crystal; space group; functional; energy of formation [eV per atom]
Sr2Ag2PBi; P3m1; GGA-PBEsol; -0.64